Computed values

With r2SCAN, we obtain for a (110)-oriented ZrFe₂SiC surface (space group Cmcm, orthorhombic) a work function φ of 3.50 eV.

Calculations on a (001)-oriented Er₃Rh₇P₄ surface (space group C2/m, monoclinic) with r2SCAN yield a surface energy per unit area of 1.65 J/m².

Calculations on Si₂Se (space group Pmmn, orthorhombic) with r2SCAN yield a compression modulus of 32 GPa.

Calculations on ZnSc₂S₄ (space group Fd3̄m, cubic) with r²SCAN+rVV10 yield an average volume per atom of 20.4 Å^3/atom.

With r2SCAN, we obtain for a (100)-oriented CuBe₄Al surface (space group F4̄3m, cubic) a work function φ of 4.72 eV.

Calculations on a (130)-oriented Hf₃Pd₃Al₂ surface (space group Cmcm, orthorhombic) with r2SCAN yield a surface energy per unit area of 1.70 J/m².

Calculations on Ba₈Nb₁₅SbO₄₈ (space group Cm, monoclinic) with r²SCANh yield a magnetic moment per atom of 0.00 μB per atom.

With optB86b-vdW, we obtain for (SeBrF₅)(SeF₆)₁₁ (space group P1, triclinic) a D_calc of 3.25 g/cm³ and a formation energy with respect to competing phases of 14 meV atom⁻¹.

With r²SCAN, against HSE06's band edges, we obtain for a C interstitial defect in scandium(III) selenide (space group Fddd, orthorhombic) a donor transition level below the conduction band minimum of 1.01 eV and a depth ΔE of the deepest defect level from the closer of Ec and Ev of 0.45 eV.

Calculations on a (011)-oriented Sc₆MnRu₅ surface (space group Immm, orthorhombic) with r2SCAN (remark: on (011), next to Sc) yield a r2SCAN activation energy for dissociation of adsorbed H₂O of 0.14 eV and a TS energy for H₂O bond scission calculated with the r2SCAN meta-GGA of -0.78 eV.

With r2SCAN, we obtain for CuAl₂S₄ (space group Fd3̄m, cubic) (remark: the magnetic order is undecided) a magnetic moment per atom of 0.00 μB per atom.

With r²SCAN, against HSE06's band edges, we obtain for a Cu-on-Fe substitution in frohbergite (iron ditelluride) a donor transition level below the conduction band minimum of 0.87 eV, a defect acceptor level above the valence band edge of 0.53 eV, a depth ΔE of the deepest defect level from the closer of Ec and Ev of 0.53 eV, a defect-related photoluminescence (PL) peak energy of 0.51 eV and a classical capture barrier height in the configuration coordinate diagram of 1.39 eV.